Computed values

| formula | system | method | carbon-13 contact hyperfine coupling [MHz] | axial component b of the carbon-13 hyperfine tensor (A∥ = a + 2b) [MHz] | spin-up minus spin-down electron count in the atom's Voronoi cell [electrons] |
|---|---|---|---|---|---|
| 4H-carborundum | Ti-vacancy pair ($\mathrm{Ti_{Si}}$–$\mathrm{v_{C}}$), 4H polytype, charge -1, spin 1/2, on the hexagonal site of C and the quasi-cubic site of Si, about Cs symmetry, nucleus: C with 4 Si at 1.86 to 1.89 Å, 3.61 Å from the atom with the most spin, mean of 2 alike | DD-PBE0 on HSE06 geometries | 5.85 | 1.75 | 0.014 |